Computed values

The (010) surface of InGa2As3 (Imm2) (12.2 Å film) was studied in LDA, where its EA equals 4.43 eV. A sheet of MnS2 (P-1) (1 layer) was studied in r2SCAN, where its EA equals 5.29 eV. Within PBEsol, the (11-20) surface of SnGe3 (R3m) (4.2 Å film, hydrogen-capped) is found to have an EA of 3.29 eV. A two-dimensional crystal of ZrS2 (zirconium disulphide) was studied in PW91, where its EA equals 5.36 eV.